DFT results

1. gas-phase dissociative electron attachment e⁻ + SnH(OMe)3 → SnH(OMe)2 + OCH3⁻: B2GP-PLYP-D3(BJ)//ωB97X-D3(BJ) (remark: not checked against measurements) thermochemical threshold at 0 K 1.78 eV